Computed values

According to PET-OMat-S (machine-learned potential), the intermetallic VAu3(110) surface in P4/nmm, No. 129 (film thickness 8.8 Å) has a specific surface energy of 1.07 J/m^2.
According to r²SCAN, the (100) surface of Ir4Co5 in I4/mmm (7.7 Å film) has a specific surface energy of 2.80 J/m^2.
According to PBEsol, the intermetallic Mg2RuGa(10-10) surface in P63/mmc, No. 194 (film thickness 14.9 Å) has a specific surface energy of 1.66 J/m^2.
According to TM, the S1 Se1 Tl1 Y1(11-20) surface in P63mc, No. 186 (film thickness 8.0 Å) (remark: doubtful: it includes the strain energy of another functional's geometry) has a specific surface energy of 0.70 J/m^2.
At the SCAN+rVV10 level, a (11-20)-oriented surface of lithium vanadium selenide LiVSe2 in R3m, No. 160 (film thickness 10.1 Å) (remark: doubtful: it includes the strain energy of another functional's geometry) shows a specific surface energy of 0.85 J/m^2.
At the r2SCAN+rVV10 level, the intermetallic MoNi2(001) surface in I4/mmm, No. 139 (film thickness 16.1 Å) (remark: doubtful: it includes the strain energy of another functional's geometry) shows a specific surface energy of 2.72 J/m^2.
According to PBEsol, the intermetallic Ce3Rh2(0001) surface in R-3, No. 148 (film thickness 10.6 Å) has a specific surface energy of 1.08 J/m^2.
According to HSE06, a (100)-oriented surface of cobalt chromium arsenide CoCrAs2 in Pmn21, No. 31 (film thickness 10.4 Å) (remark: doubtful: it includes the strain energy of another functional's geometry) has a specific surface energy of 1.23 J/m^2.
According to PBEsol, the (110) surface of SrLaAu3 in Cmcm (7.9 Å film) has a specific surface energy of 0.90 J/m^2.
At the MACE-MPA-0+D3(BJ) (machine-learned potential) level, the Cd2 Mg1 S1 Se2(100) surface in Cmc21, No. 36 (film thickness 18.9 Å) shows a specific surface energy of 0.43 J/m^2.
According to LDA, a (0001)-oriented surface of silver telluride Ag3Te in P63/mmc, No. 194 (film thickness 7.1 Å) (remark: doubtful: it includes the strain energy of another functional's geometry) has a specific surface energy of 0.79 J/m^2.
According to r2SCAN+SOC, the (100) surface of LaYBC2 in I4mm (7.5 Å film) (remark: doubtful: the cells may differ in a second way, such as a distortion that only some of them made, so their differences needn't come from the stated change) has a specific surface energy of 1.40 J/m^2.